{"formula": "NiGe(BO₃)₂", "sg": "R3̄", "xc": "r²SCAN+U", "remark": "the magnetic order is undecided", "net spin moment [Bohr magnetons per atom]": 0.20}
{"formula": "ordered Tl₃CdBr₁.₅Cl₃.₅", "sg": "Pm", "xc": "r²SCAN+rVV10", "net spin moment [Bohr magnetons per atom]": 0.00}
{"formula": "Ba₁₂Lu₂₃AgO₄₈", "sg": "Pm", "xc": "DFT-r2SCAN", "net spin moment [Bohr magnetons per atom]": 0.00}
{"formula": "LaRhSi₃", "sg": "I4mm", "xc": "DFT-r2SCAN", "net spin moment [Bohr magnetons per atom]": 0.00}
{"formula": "rhombohedral B₁₃C₂", "xc": "DFT-r2SCAN", "net spin moment [Bohr magnetons per atom]": 0.00}
{"formula": "Ta₂V₃S₈", "sg": "C2/m", "xc": "DFT-r2SCAN", "remark": "the magnetic order is undecided", "net spin moment [Bohr magnetons per atom]": 0.23}
{"formula": "Y₂CI₂", "sg": "P3̄m1", "xc": "rev-vdW-DF2", "net spin moment [Bohr magnetons per atom]": 0.00}
{"formula": "ordered In₀.₂₅Ga₀.₇₅Te", "sg": "P2/m", "xc": "r²SCAN+rVV10", "net spin moment [Bohr magnetons per atom]": 0.00}
{"formula": "NiIrP", "sg": "F-43m", "xc": "DFT-r2SCAN", "net spin moment [Bohr magnetons per atom]": 0.00}
{"formula": "La₃WO₆Cl₃", "sg": "P6₃/m", "xc": "DFT-r2SCAN", "net spin moment [Bohr magnetons per atom]": 0.00}
{"formula": "K₃Sr₁₆Sm₅As₂S₂₂", "sg": "Cm", "xc": "r²SCAN+rVV10", "remark": "4f moments left out", "net spin moment [Bohr magnetons per atom]": 0.00}
{"formula": "A15 Ta3Ge", "sg": "Pm-3n", "xc": "DFT-PBEsol", "net spin moment [Bohr magnetons per atom]": 0.00}
{"formula": "Cu7S4", "sg": "Pnma", "xc": "DFT-r2SCAN", "net spin moment [Bohr magnetons per atom]": 0.00}
{"formula": "Sr₃As₈Te₃", "sg": "C2/m", "xc": "r²SCAN+rVV10", "net spin moment [Bohr magnetons per atom]": 0.00}
{"formula": "KHf₂₀Ta₆C₂₄Se₄", "sg": "Pm", "xc": "DFT-r2SCAN", "net spin moment [Bohr magnetons per atom]": 0.00}
{"formula": "Ca₈Al₃", "sg": "P1̄", "xc": "DFT-r2SCAN", "remark": "the magnetic order is undecided", "net spin moment [Bohr magnetons per atom]": 0.05}
{"formula": "Cd₁₅Be₄GaS₂₀", "sg": "P1", "xc": "r²SCANh", "net spin moment [Bohr magnetons per atom]": 0.00}
{"formula": "Sr₆PbGeO₂", "sg": "Fm3̄m", "xc": "DFT-r2SCAN", "net spin moment [Bohr magnetons per atom]": 0.00}
{"formula": "CaCdGe₂N₄", "sg": "Pc", "xc": "r²SCAN+rVV10", "net spin moment [Bohr magnetons per atom]": 0.00}
{"formula": "Sc₆Pd₆CuAl₁₆", "sg": "Immm", "xc": "DFT-r2SCAN", "remark": "the magnetic order is undecided", "net spin moment [Bohr magnetons per atom]": 0.11}
{"formula": "TaS", "sg": "R-3m", "xc": "r²SCAN+rVV10", "net spin moment [Bohr magnetons per atom]": 0.00}
{"formula": "Cu2ZnGe5P8", "sg": "P-4", "xc": "DFT-r2SCAN", "net spin moment [Bohr magnetons per atom]": 0.00}
{"formula": "Sc2S3-type Lu₂Se₃", "xc": "DFT-r2SCAN", "net spin moment [Bohr magnetons per atom]": 0.00}
{"formula": "BaLa2Hf6N9", "sg": "C2/m", "xc": "DFT-r2SCAN", "net spin moment [Bohr magnetons per atom]": 0.00}
{"formula": "ordered RbCuTe₀.₅S₀.₅", "sg": "Pmmn", "xc": "DFT-r2SCAN", "net spin moment [Bohr magnetons per atom]": 0.00}
{"formula": "CuZn4S4Br", "sg": "P213", "xc": "DFT-r2SCAN", "net spin moment [Bohr magnetons per atom]": 0.00}
{"formula": "Ni₂Zn₃Sn₂", "sg": "P6₃/mmc", "xc": "DFT-r2SCAN", "net spin moment [Bohr magnetons per atom]": 0.00}
{"formula": "ordered In₀.₅Al₀.₅P", "sg": "Pmc2₁", "xc": "r²SCAN+rVV10", "net spin moment [Bohr magnetons per atom]": 0.00}
{"formula": "HfW₃Cl₁₀", "sg": "C2/m", "xc": "r²SCAN+rVV10", "net spin moment [Bohr magnetons per atom]": 0.00}
{"formula": "Pt₂AgP", "sg": "Cmcm", "xc": "DFT-r2SCAN", "net spin moment [Bohr magnetons per atom]": 0.00}
{"formula": "Ba2Cu3Ag", "sg": "Imm2", "xc": "DFT-r2SCAN", "net spin moment [Bohr magnetons per atom]": 0.00}
{"formula": "LiBiSe₂", "sg": "P3̄m1", "xc": "r²SCAN+rVV10", "net spin moment [Bohr magnetons per atom]": 0.00}